Computed values

We ran DFT (r2SCAN) on trigonal Ta3Cr8In (P3m1) and found that its interband ε2 (3 eV) is 24 and its interband ε2 (5 eV) is 11.
We ran DFT (r2SCAN) on Ti5Mn2Ga (I4/mmm) and found that its reflectance (450 nm) is 53 %, its reflectance (550 nm) is 55 %, its reflectance (633 nm) is 54 % and its reflectance (650 nm) is 55 %.
When orthorhombic KGaGeSe3 (Cmcm) is calculated with hybrid DFT (HSE06), the computed least direct gap is 1.36 eV and the computed band gap with spin-orbit coupling is 0.97 eV.
We ran DFT (r2SCAN) on hexagonal Ti4GaPN2 (P-6m2) and found that its nearest neighbours (Ti–N) is 2.09 Å, its nearest neighbours (Ti–P) is 2.47 Å and its nearest neighbours (Ti–Ga) is 2.78 Å.
When orthorhombic ZnGa6Al (Amm2) is calculated with DFT (r2SCAN), the unscreened plasma energy of free electrons is 9.14 eV, the least unscreened plasma energy over polarisations is 8.30 eV, the lowest plasmon is 13.77 eV, the plasmonic quality −ε1/ε2 at 633 nm is 0.79, the sunlight absorbed by an opaque piece is 17 % and the daylight through a 10 nm film is 7 %.
We ran DFT (r2SCAN) on Fe5Te4 (C2/m) and found that its states at the Fermi level is 0.38 per eV per atom.
When C4H9NaO7 (P-1) is calculated with hybrid DFT (HSE06), the computed band gap is 4.50 eV.
When triclinic C9H11N3S2 (P-1) is calculated with hybrid DFT (HSE06), the computed least direct gap is 3.18 eV and the computed band gap with spin-orbit coupling is 3.11 eV.
We ran r2SCAN+rVV10 on orthorhombic PbTm2Se4 (Pnma) (remark: 4f levels left out) and found that its energy above hull is 7 meV/atom, its density is 7.70 g/cm³ and its formation energy with spin-orbit coupling is -1.708 eV/atom. In experiments on it, the density is 7.594 g/cm³ (orthorhombic, calculated from X-ray cell).
We ran r2SCAN+rVV10 on monoclinic Ba6As3P (P2_1/c) and found that its energy above hull is 61 meV/atom, its cohesive energy is 3.88 eV/atom and its density is 4.49 g/cm³.
We ran DFT (r2SCAN) on orthorhombic Ba2AlSn2 (Ibam) and found that its energy of formation is -0.62 eV per atom.
We ran r2SCAN shifted to the HSE06 gap on tetragonal SrSnF4 (P4/mmm) and found that its refractive index at long wavelengths is 1.70, its electronic permittivity is 2.89, its refractive index at 589 nm is 1.73, its birefringence at long wavelengths is 0.008, its birefringence at 589 nm is 0.010 and its Abbe number is 31.